| formula | space group | case | theory | nearest B–Cu separation [Å] |
|---|---|---|---|---|
| Cu | Fm-3m | substitutional-interstitial W-B pair (W on the Cu site), supercell of 108 sites, pair distance 2.28 Å, 3 shared host neighbours, B with 6 neighbouring Cu | r²SCAN | 1.94 |